| Compound | Space group | Case | Functional | Computed Eg [eV] |
|---|---|---|---|---|
| TiNbSiGe | Pmm2, No. 25 | +2% equibiaxial strain in (001) | r2SCAN+rVV10 | 0.0 |
| La2ScAlO6 | P-6m2 | - | PBE | 3.2 |